Simulation summary

- 3-layer stack of GaSe in AbbA BccB CbbC stacking, stacking listed bottom to top, anions in uppercase: HSE06-D3(BJ) on r²SCAN+rVV10 geometries (remark: not checked against measurements) potential step ΔV (upper minus lower vacuum) -16.5 mV, perpendicular 2D polarization P$_{⊥}$ (positive from bottom to top) -0.146 pC/m